{"formula": "Ti3CoBe8", "sg": "R3m, #160", "xc": "r2SCAN meta-GGA", "number of 3d electrons per titanium atom in filled states": 2.8, "occupied Ti 3d band center relative to the Fermi level [eV]": -1.62, "number of 3d electrons per cobalt atom in filled states": 7.7, "occupied Co 3d band center relative to the Fermi level [eV]": -2.17}
{"formula": "A15 Nb3Pt", "xc": "r2SCAN meta-GGA", "remark": "metallic, and in good metals electrons carry most of the heat", "κe at 300 K (Wiedemann–Franz, PBEsol+SOC) [W m-1 K-1]": 2.6, "bulk modulus divided by modulus of rigidity": 2.46, "longitudinal sound velocity vL [km/s]": 5.41, "sound velocity vT (shear mode) [km/s]": 2.78, "average elastic wave velocity vm [km/s]": 3.11, "characteristic Debye temperature Θ [K]": 358, "amorphous limit of the lattice thermal conductivity [W m-1 K-1]": 0.91}
{"formula": "YNiIn5", "sg": "P4/mmm", "xc": "r2SCAN meta-GGA", "electric field gradient Vzz at Y [×10²¹ V/m²]": 0.23, "Y quadrupolar asymmetry parameter ηQ": 0.00, "electric field gradient Vzz at Ni [×10²¹ V/m²]": -0.50, "Ni quadrupolar asymmetry parameter ηQ": 0.00, "Ni quadrupolar coupling magnitude [MHz]": 1.97, "highest Ni NQR frequency [MHz]": 0.986}
{"formula": "HoMnGe", "sg": "Pnma, #62", "xc": "r2SCAN meta-GGA", "largest local spin moment inside an atomic sphere, neglecting 4f moments [Bohr magnetons]": 3.76, "min E(other magnetic orders) − min E(altermagnetic orders) [meV per magnetic atom]": -20}
{"formula": "Cu3Al", "sg": "Pm-3n, #223", "xc": "r2SCAN meta-GGA", "unscreened Drude plasma frequency ħω_p [eV]": 5.83, "lowest-energy plasmon [eV]": 17.89, "solar absorptivity of the opaque material [%]": 36, "visible light transmittance of a 10 nm film [%]": 11, "⟨ε2^inter⟩ (800–2500 nm)": 26}
{"formula": "LaGa2AlS6", "sg": "C2/c, #15", "xc": "r²SCAN+SOC", "valence-band spin splitting Δv [meV]": 0.00, "valence-band spin-splitting coefficient α [eV Å]": 0.00, "spin splitting ΔCB [meV]": 0.00, "spin-splitting parameter α of the conduction band [eV Å]": 0.00}
{"formula": "Sr4Al3Si", "sg": "Pmm2", "xc": "r2SCAN meta-GGA", "average partial charge on strontium by Bader partitioning [e]": 1.30, "average partial charge on aluminum by Bader partitioning [e]": -0.97, "average partial charge on silicon by Bader partitioning [e]": -2.27}
{"formula": "Li2SrNpCl8", "sg": "P2/m, #10", "xc": "r²SCAN+rVV10", "ΔE_hull [meV per atom]": 60, "cohesive energy per atom [eV atom⁻¹]": 4.01, "mass density [g/cm³]": 3.27, "formation energy per atom including spin-orbit coupling [eV atom⁻¹]": -2.296}
{"formula": "Zr4NiRu3", "sg": "Pmmm, #47", "xc": "r2SCAN meta-GGA", "D(EF) [per eV per atom]": 0.36}
{"formula": "ScPt2Si3", "sg": "C2/m, #12", "xc": "r2SCAN meta-GGA", "average partial charge on scandium by Bader partitioning [e]": 1.67, "average partial charge on platinum by Bader partitioning [e]": -1.93, "average partial charge on silicon by Bader partitioning [e]": 0.73}
{"formula": "BaFeSi4O10", "sg": "P21212, #18", "xc": "r²SCAN+U", "average partial charge on barium by Bader partitioning [e]": 1.69, "average partial charge on iron by Bader partitioning [e]": 1.47, "average partial charge on silicon by Bader partitioning [e]": 3.35, "average partial charge on oxygen by Bader partitioning [e]": -1.65}
{"formula": "Nb4GaSb2", "sg": "I4/mcm", "xc": "r2SCAN meta-GGA", "mean Bader atomic volume of niobium [Å³]": 16.5, "mean Bader atomic volume of gallium [Å³]": 15.2, "mean Bader atomic volume of antimony [Å³]": 27.8}